Simulation summary

hcp Ru (space group P63/mmc), neutral Ru interstitial, 36-atom cell by r2SCAN -> mean density of states in a window of roughly ±0.4 eV centred on E_F 0.817 states/eV per atom
GaFe4Ge3 (space group R3), Si substitutional on Ge, substituted fraction x = 1/12 by PBEsol -> mean density of states in a window of roughly ±0.4 eV centred on E_F 0.851 states/eV per atom, spin polarization ratio near the Fermi energy -52.03 %, total spin moment m_s of the cell 20.26 μB, largest single-site spin moment (m_max) 1.440 μB
CdY2Ge2 (space group P4/mbm), Zn substitutional on Cd, substituted fraction x = 1/6 by HSE06 -> mean density of states in a window of roughly ±0.4 eV centred on E_F 0.235 states/eV per atom
Ti3Rh2Au (space group P4/mmm) by r2SCAN -> mean density of states in a window of roughly ±0.4 eV centred on E_F 0.860 states/eV per atom, spin polarization ratio near the Fermi energy 6.42 %, largest single-site spin moment (m_max) 0.770 μB